## Co₄NiPd [P-6m2], (11-20) surface plane, t_film = 5.1 Å
hybrid DFT (HSE06) results
remark: doubtful
WF: 4.30 eV

## AuBi₂Cu₃Sn₂ [P3m1], (11-20) surface plane, t_film = 8.6 Å
DFT-PBEsol results
WF: 4.47 eV